crystal  system  method  remark  result
adsorbate-free monoclinic HfO₂(1̄11) surface  ordered monolayer of the thiol C12H23F3S (R-SH → RS* + H*, R = 12,12,12-trifluorododecyl, H* on a surface anion), 2-molecule cell, 4.58 molecules/nm²  BEEF-vdW on rev-vdW-DF2 geometries  this kind of calculation missed its lab check; such changes were mostly too negative; protons moved, so the layer isn't quite the equation's product  surface-dipole contribution to the work function change on coating (vacuum-level step, no band bending) 1.78 eV
sinoite (Si₂ON₂)  Wᵢ  DD-RSH-CAM  -  shortest W–O bond length, q = +4 2.02 angstrom; shortest W–O bond length, q = +3 2.12 angstrom; shortest W–O bond length, q = +2 2.17 angstrom; shortest W–N bond length, q = +1 2.23 angstrom; shortest W–N bond length, q = 0 2.19 angstrom; shortest W–N bond length, q = -1 2.19 angstrom